Computed values

DFT (r2SCAN) run on KPt4Si4 (I422), (110) surface finished: surface formation energy = 1.03 J m⁻²
DFT (r2SCAN) run on Pd4La3Ge4 (Immm), (1 1 2) facet finished: surface formation energy = 1.13 J m⁻²